crystal  symmetry  case  functional  remark  result
Cs  Im-3m  -  DFT (r2SCAN)  -  density of states N(E) averaged over approximately E_F ± 0.4 eV 1.162 states/eV per atom
antifluorite Be2B  -  neutral N_i center, cell size N_atoms = 48  MS2  -  density of states N(E) averaged over approximately E_F ± 0.4 eV 0.218 states/eV per atom
MnP-type PdGe  Pnma  -  MS2  -  density of states N(E) averaged over approximately E_F ± 0.4 eV 0.268 states/eV per atom
MgAu2PbSn2  R3m  Bi substituting for Pb, 1 in 4  r2SCAN+SOC  -  density of states N(E) averaged over approximately E_F ± 0.4 eV 0.362 states/eV per atom
ordered Ge1.25Si0.75C  Pm, No. 6  neutral v_C center (site 4 of 4), cell size N_atoms = 24  DFT-PBE  -  density of states N(E) averaged over approximately E_F ± 0.4 eV 0.130 states/eV per atom
Sc5Ta5Ge6  Pm  Bi substituting for Ge (site 3 of 6), 16.7% Bi  DFT-PBE  -  density of states N(E) averaged over approximately E_F ± 0.4 eV 0.710 states/eV per atom
InAlNSb  P3m1, No. 156  neutral Al_Sb center, cell size N_atoms = 36  DFT-PBEsol  -  density of states N(E) averaged over approximately E_F ± 0.4 eV 0.236 states/eV per atom
Mo3CrN4  P-3m1  Co substituting for Cr, 1 in 4  DFT-PBEsol  -  density of states N(E) averaged over approximately E_F ± 0.4 eV 0.478 states/eV per atom; spin polarization P close to the Fermi level 0.88 %; total magnetization of the cell 4.551 μ_B; largest single-site spin moment (m_max) 1.656 μ_B
TiMoS4  P-6m2, No. 187  -  revTPSS  doubtful  density of states N(E) averaged over approximately E_F ± 0.4 eV 0.215 states/eV per atom
PdPt3Ge2Si2  Pm, No. 6  -  DFT-PBEsol  -  density of states N(E) averaged over approximately E_F ± 0.4 eV 0.260 states/eV per atom; alloy formation enthalpy from the Pmn21 parent compounds Pd2GeSi and Pt2GeSi -10.51 meV/atom
LaRhGe3  Fmm2, No. 42  (110) biaxial strain ε_∥ = +1.2%, ordered-cell indexing  DFT-PBEsol  -  density of states N(E) averaged over approximately E_F ± 0.4 eV 0.335 states/eV per atom
TaNb3Co8  R3m  -  PBE+rVV10L  -  density of states N(E) averaged over approximately E_F ± 0.4 eV 1.487 states/eV per atom